Calculated properties

## tetragonal Sc2NiGa (P4/mmm)
DFT (PBEsol) results
B0: 101 GPa

## tetragonal Y5P4S (I4/m)
DFT (PBEsol) results
B0: 95 GPa

## orthorhombic Mg2HgSe2Te (Cmc21)
DFT (r2SCAN) results
B0: 45 GPa

## tetragonal CuAgZnSnS4 (I-4)
MACE-MPA-0 (machine-learned potential) results
B0: 59 GPa